Q: What does DFT-r2SCAN give for Ta4GeC3 in P6_3/mmc, #194?
A: The ρ is 13.70 g/cc, the cohesive energy is 7.92 eV atom⁻¹ and the DOS at the Fermi level is 0.407 per eV per atom.